[hybrid DFT (HSE06)] C10H9CuN2O8 [#2]: computed minimum vertical gap between the valence and conduction bands = 2.18 eV, bandgap calculated with spin–orbit coupling (SOC) = 2.17 eV
[hybrid DFT (HSE06)] CuYbRaS3 [#63]: computed minimum vertical gap between the valence and conduction bands = 1.54 eV
[DFT (r2SCAN)] FeNa2KH6 [#2]: computed minimum vertical gap between the valence and conduction bands = 1.27 eV
[hybrid DFT (HSE06)] AgLiK2F6 [#225]: computed minimum vertical gap between the valence and conduction bands = 2.78 eV
[hybrid DFT (HSE06)] La2CoTi3O10 [I-4m2]: computed minimum vertical gap between the valence and conduction bands = 3.22 eV
[hybrid DFT (HSE06)] C6H16CdN2O11 [#15]: computed minimum vertical gap between the valence and conduction bands = 5.33 eV, bandgap calculated with spin–orbit coupling (SOC) = 5.30 eV
[hybrid DFT (HSE06)] DyNd2Tl3Se6 [#12] (remark: 4f levels left out): computed minimum vertical gap between the valence and conduction bands = 2.25 eV, bandgap calculated with spin–orbit coupling (SOC) = 1.62 eV, computed min. direct gap (incl. SOC) = 2.09 eV
[hybrid DFT (HSE06)] RuRhO4 [#14]: computed minimum vertical gap between the valence and conduction bands = 0.42 eV